Calculated properties

According to GGA-PBE, Ti₃AlN₄ (titanium aluminum nitride) in P3m1 has a density of states within about 0.2 eV of the Fermi energy of 0.610 states/eV per atom.
According to r²SCAN, an intermetallic Sr₂Pt₂Cd(100) slab in Immm (thickness t = 4.5 Å) (remark: doubtful: it includes the strain energy of another functional's geometry) has a surface formation energy of 0.70 J/m2.